{"formula": "HfRe3S4Te4", "sg": "#160", "case": "neutral S vacancy (VS) (next to 1 Hf and 2 Re), 24 atoms per supercell, pure elements as reference", "xc": "PBEsol", "E_f [eV]": 3.57}
{"formula": "Ag2CuAl2", "sg": "#44", "case": "neutral Cu on the Ag site (CuAg) (next to 6 Ag, 2 Al and 4 Cu), 35 atoms per supercell, pure elements as reference", "xc": "PBEsol", "E_f [eV]": 0.20}
{"formula": "Hf4Zr3C7", "sg": "#160", "case": "neutral Hf vacancy (VHf) (site 2 of 4), 42 atoms per supercell, pure elements as reference", "xc": "WC", "remark": "doubtful: it includes the strain energy of another functional's geometry", "E_f [eV]": 9.88}
{"formula": "MgCd2ZnS4", "sg": "#160", "case": "neutral Zn on the Mg site (ZnMg), 32 atoms per supercell, pure elements as reference", "xc": "HSE06", "remark": "doubtful: it includes the strain energy of another functional's geometry", "E_f [eV]": 1.26}
{"formula": "Rb2AgPS4", "sg": "#2", "case": "neutral Rb vacancy (VRb) (7-fold site), 32 atoms per supercell, pure elements as reference", "xc": "vdW-DF3-opt2", "remark": "doubtful: it includes the strain energy of another functional's geometry", "E_f [eV]": 3.46}
{"formula": "CsNiBr3", "sg": "#194", "case": "neutral Ni vacancy (VNi), 30 atoms per supercell, pure elements as reference", "xc": "PBEsol", "E_f [eV]": 1.18}
{"formula": "Tl2PdCuF6", "sg": "#139", "case": "neutral F vacancy (VF), 30 atoms per supercell, pure elements as reference", "xc": "r²SCAN", "remark": "doubtful: it includes the strain energy of another functional's geometry", "E_f [eV]": 2.86}
{"formula": "FrRbSb3", "sg": "#69", "case": "neutral Rb vacancy (VRb), 30 atoms per supercell, pure elements as reference", "xc": "HSE06", "remark": "doubtful: it includes the strain energy of another functional's geometry", "E_f [eV]": 2.11}
{"formula": "Ta4AuC2P", "sg": "#187", "case": "neutral Au on the Ta site (AuTa) (site 1 of 2), 32 atoms per supercell, pure elements as reference", "xc": "r²SCAN", "E_f [eV]": 5.49}
{"formula": "Sr8Pd5Au", "sg": "#82", "case": "neutral Au on the Pd site (AuPd) (site 2 of 2), 28 atoms per supercell, pure elements as reference", "xc": "PBEsol", "E_f [eV]": -0.34}
{"formula": "AuTeSe", "sg": "#13", "case": "neutral Au on the Se site (AuSe), 24 atoms per supercell, pure elements as reference", "xc": "PBEsol", "E_f [eV]": 0.57}
{"formula": "WMoIrAg", "sg": "#25", "case": "neutral Mo on the W site (MoW) (next to 6 Ag, 2 Ir and 4 W), 32 atoms per supercell, pure elements as reference", "xc": "PET-OMat-S (machine-learned potential)", "E_f [eV]": -0.27}
{"formula": "SrAuZnGa2", "sg": "#119", "case": "neutral Ga vacancy (VGa), 25 atoms per supercell, pure elements as reference", "xc": "BEEF-vdW", "remark": "doubtful: it includes the strain energy of another functional's geometry", "E_f [eV]": 0.64}
{"formula": "Ba2Pt3AuGa4", "sg": "#115", "case": "neutral Pt vacancy (VPt) (5-fold site), 30 atoms per supercell, pure elements as reference", "xc": "HSE06", "remark": "doubtful: it includes the strain energy of another functional's geometry", "E_f [eV]": 2.04}
{"formula": "In3GaAl3As7", "sg": "Imm2", "case": "neutral As vacancy (site 5 of 7), 28-atom cell, from the pure elements", "xc": "BEEF-vdW", "remark": "doubtful: it includes the strain energy of another functional's geometry", "E_f [eV]": 2.30}
{"formula": "InAl5P4Sb2", "sg": "#156", "case": "neutral Al vacancy (VAl) (site 1 of 5), 48 atoms per supercell, pure elements as reference", "xc": "PBEsol", "E_f [eV]": 3.15}